Simulation summary

- monoclinic MgCrO4 in No. 12: HSE theoretical band gap 3.94 eV